Calculated properties

SiC (P3m1), +2.4% biaxial strain in the (10-10) plane
functional: HSE06@PBE
theoretical energy gap: 2.36 eV
lab value: unstrained SiC (phase not stated): band gap = 2.3 eV (298 K, one of two polymorphs)

ZrNb2N3 (Immm)
functional: TPSS
theoretical energy gap: 0.00 eV